Calculated properties

Within HISS, V_{Hf} in ferroelectric orthorhombic HfO₂ (spin-polarized, total moment 0 μB at charge state -2 and 1 μB at charge state -3, not the lowest-energy structure but a metastable one at charge state -2) (remark: a lower electronic state was found; one charge is never the lowest (negative U); such values missed their lab check) is found to have a relaxation energy (charge -2, from the geometry of charge -3) of 3.02 eV and a relaxation energy (charge -3, from the geometry of charge -2) of 5.18 eV.
Within r2SCAN, Ag_{Si} in β-Si₃N₄ (total spin moment of 1 μB in the -2 charge state and 0 μB in the -3 charge state) (remark: such values missed their lab check) is found to have a relaxation energy (charge -2, from the geometry of charge -3) of 0.66 eV, a Huang Rhys factor (charge -2, from the geometry of charge -3) of 19, an effective phonon energy (charge -2, along the -2/-3 configuration coordinate) of 26 meV, a relaxation energy (charge -3, from the geometry of charge -2) of 0.60 eV, a Huang Rhys factor (charge -3, from the geometry of charge -2) of 19 and an effective phonon energy (charge -3, along the -2/-3 configuration coordinate) of 23 meV.
Within HISS, Irᵢ in 4H-SiC (total spin moment of 1 μB in the 0 charge state and 0 μB in the -1 charge state) (remark: such values missed their lab check) is found to have a relaxation energy (charge 0, from the geometry of charge -1) of 0.66 eV, a Huang Rhys factor (charge 0, from the geometry of charge -1) of 22, an effective phonon energy (charge 0, along the 0/-1 configuration coordinate) of 28 meV, a relaxation energy (charge -1, from the geometry of charge 0) of 0.67 eV, a Huang Rhys factor (charge -1, from the geometry of charge 0) of 24 and an effective phonon energy (charge -1, along the 0/-1 configuration coordinate) of 25 meV.
Within HISS, Hf on Si's site next to a vacancy of O in alpha-quartz SiO2 (space group P3221) (net spin 1 μB at charge +1 and 0 μB at charge 0) (remark: one charge is never the lowest (negative U); such values missed their lab check) is found to have a relaxation energy (charge +1, from the geometry of charge 0) of 1.54 eV, a Huang Rhys factor (charge +1, from the geometry of charge 0) of 38, an effective phonon energy (charge +1, along the +1/0 configuration coordinate) of 34 meV, a relaxation energy (charge 0, from the geometry of charge +1) of 1.70 eV, a Huang Rhys factor (charge 0, from the geometry of charge +1) of 35 and an effective phonon energy (charge 0, along the +1/0 configuration coordinate) of 43 meV.
Si_{N} in GaN (gallium nitride) (total spin moment of 1 μB in the 0 charge state and 0 μB in the -1 charge state) was studied in HISS (remark: such values missed their lab check), where its relaxation energy (charge 0, from the geometry of charge -1) equals 0.58 eV, its Huang Rhys factor (charge 0, from the geometry of charge -1) equals 12, its effective phonon energy (charge 0, along the 0/-1 configuration coordinate) equals 40 meV, its relaxation energy (charge -1, from the geometry of charge 0) equals 0.63 eV, its Huang Rhys factor (charge -1, from the geometry of charge 0) equals 13 and its effective phonon energy (charge -1, along the 0/-1 configuration coordinate) equals 44 meV.